Simulation summary

3C-SiC(110) slab [F4̄3m], 7.7 Å film, hydrogen-capped; PBE; surface energy relative to the bulk and H2 molecules: -0.093 J/m²
zinc-blende SnC [F-43m], (110) surface, 3.6 Å film, hydrogen-capped; PET-MAD-S 1.6 (machine-learned potential); surface energy relative to the bulk and H2 molecules: -0.115 J/m²